DFT results

trigonal ULa₂O₆ (P-3m1)
functional: r2SCAN meta-GGA
formation energy: -3.60 eV per atom

tetragonal Fe₂Ru₉Pd (P4/mmm)
functional: rMS-RPBEl
remark: doubtful: it includes the strain energy of another functional's geometry
formation energy: 0.18 eV per atom